DFT results

harmonic transition-state theory on r2SCAN+rVV10//rev-vdW-DF2 predicts that the reaction Ru(cymene)(chd)* → Ru(cyclo[C(C(CH3)2)CHCHC(CH3)CHCH])(chd)* + H* on Ru(0001) precovered with 5.0 H per nm² (1.59 nm² cell, chd: 1,3-cyclohexadiene, cymene: p-cymene) (remark: the same calculation in rev-vdW-DF2 missed its lab check on clean surfaces' barriers; the search may have missed a lower arrangement of the layer; may be too fast, as any rise to the separated fragments isn't counted) has a decadic logarithm of the forward rate coefficient in s⁻¹ at 200 °C of 11.0, a decadic logarithm of the forward rate coefficient in s⁻¹ at 300 °C of 11.3 and a decadic logarithm of the forward rate coefficient in s⁻¹ at 400 °C of 11.6.

harmonic transition-state theory on rev-vdW-DF2 gives the dissociation of adsorbed CHNH into adsorbed HCN and H on Mo(111) (remark: this method missed its lab check on barriers) a decadic logarithm of the forward rate coefficient in s⁻¹ at 200 °C of 5.6, a decadic logarithm of the forward rate coefficient in s⁻¹ at 300 °C of 6.9, a decadic logarithm of the forward rate coefficient in s⁻¹ at 400 °C of 7.8 and a log10 k_b (s⁻¹ per site, unit coverages) at 300 °C of -0.5.